Task: estimate the r2SCAN+rVV10 result for Rb2AuVSe4 [Fddd].
Answer: volume 30 Å³/atom

Q: What does r2SCAN+U give for Ba2CrHfO6 [I4/mmm]?
A: The volume is 13 Å³/atom.

Q: What does r2SCAN meta-GGA give for Cu4Sn2S5 [R-3m]?
A: The volume is 19 Å³/atom.

Q: What does r2SCAN meta-GGA give for MgRu2Sn2 [P4/mbm]?
A: The volume is 18 Å³/atom.

Q: What does r2SCAN meta-GGA give for TaNb6Sb [Pm-3]?
A: The volume is 18 Å³/atom.

Q: What does r2SCAN meta-GGA give for CsLa3F10 [Fm-3m]?
A: The volume is 17 Å³/atom.

Task: estimate the r2SCAN meta-GGA result for La6Ru2In [C2/m].
Answer: volume 29 Å³/atom

Task: estimate the r2SCAN meta-GGA result for MnCo4Ga3 [R-3m].
Answer: volume 12 Å³/atom